With HSE06 hybrid DFT, we obtain for Cu on Hf's site in HfSiO4 (I41/amd) (charge -1, spin 1, about C2v symmetry) a N↑ − N↓ summed over all Cu atoms of 1.09 electrons, a N↑ − N↓ summed over all Hf atoms of 0.00 electrons, a N↑ − N↓ summed over all O atoms of 0.90 electrons and a N↑ − N↓ summed over all Si atoms of 0.01 electrons.